Calculated properties

| crystal | case | method | remark | ²H quadrupole coupling constant C_Q [MHz] | ηQ |
|---|---|---|---|---|---|
| a-InGaZnO4 at a low density of 5.53 g/cm³ | H atom (neighbours In at 1.82 Å (which has 4 O), In at 1.95 Å (5 O); nearest O at 2.85 and 2.93 Å) at an O vacancy holding one H (charge +1; as H on metal; the missing O was bonded to 2 In and 1 Ga; nearest metals In at 2.1 Å, In at 2.2 Å, Ga at 2.9 Å, Zn at 3.8 Å and Zn at 4.1 Å) | LAK on r2SCAN geometries | such values missed their lab check, which had only other elements; a learned potential made the glass | 0.070 | 0.17 |